First-principles data

compound; functional; remark; Rh Hirshfeld charge (product) [e]
oxidative addition RhCl3(g) + H2O(g) → RhH(OH)Cl3(g); ωB97X-D3(BJ); a species has a lower, rearranged form; 0.56